Simulation summary

(2×1)-O/Mo(110) with 1/2 ML of O at 3-fold sites, reaction NH3 → NH2* + H* (dissociative adsorption), 1.12 nm² surface cell
functional: RPBE//r2SCAN+rVV10
remark: not checked against measurements
adsorption energy before reaction (negative if bound): -0.54 eV
reaction energy (from the separated reactants to the product): 0.00 eV
reaction energy (from the separated reactants to the product, at the best site found): -0.56 eV

HfAl (space group Cmcm), antisite aluminum on the hafnium sublattice
functional: DFT (r2SCAN)
relaxation volume (96-site supercell): -4.7 Å³

oxygen vacancy in amorphous In–Ga–Zn–O (In:Ga:Zn = 5:1:6), sample mean, E_F at the conduction-band edge, referenced to ½O2
functional: HSE06 (relaxed in HSE06)
remark: a learned potential made the glass; not checked against measurements
formation energy at the most stable site (charge +2): 1.73 eV
formation energy at the most stable site (charge 0): 2.46 eV

amorphous InGaZnO4 (cooled at 3 K/ps), Ga atom (bonded to 4 O; 3.33 Å from the defect) at interstitial H (charge -1; as H on metal; nearest metals Zn at 1.7 Å, In at 1.8 Å, In at 2.8 Å, Ga at 3.3 Å and Zn at 3.5 Å)
functional: DFT (r2SCAN)
remark: not checked against measurements; a learned potential made the glass; usually not the lowest form at this charge; without the cell's charged background, about 0.2 eV higher per unit of positive charge; with the core hole its sign may differ
initial-state Ga 1s binding-energy shift (relative to its element's mean in the defect-free film): -0.20 eV
initial-state Ga 1s binding-energy shift (relative to the same atom without the defect): 0.08 eV

(Zn, Zr)-codoped w-AlN with Zn on 16.7% and Zr on 16.7% of cation sites, zero stress, single Al32Zn8Zr8N48 SQS, homogeneous polarization switching via the nonpolar h-BN-like phase
functional: r2SCAN+rVV10
volume per cation site (at the transition state): 21.71 Å³
c/a ratio (at the transition state): 1.291
calculated band gap (at the transition state): 0.84 eV

skutterudite nickel triphosphide
functional: rev-vdW-DF2
shortest Ni-P distance: 2.282 Å
shortest P-P distance: 2.243 Å

CH3 on the γ-TiAl(110) surface terminated by Al
functional: RPBE//rev-vdW-DF2
remark: the same calculation in rev-vdW-DF2 missed its lab check
adsorption energy (negative if bound): -1.57 eV
formation energy (against CH4(g) and H2(g)): 0.80 eV

(2×1)-reconstructed Si0.5Ge0.5(100) with each dimer atom capped by a single H, C atom (in C4H10Al; bonded to 3 H and C; one of 2 alike) of reacted AlEt3 (split into C4H10Al (on Ge) and C2H5 (on Si)), coverage = 0.82/nm2
functional: HSE06 ΔSCF on r2SCAN+rVV10 geometries
remark: its lab check passed, but had no case like this; one random arrangement of the alloy; other products may be lower
core-level C 1s binding energy (from the vacuum level of the adsorbate-free surface, calibrated to one measured line): 289.49 eV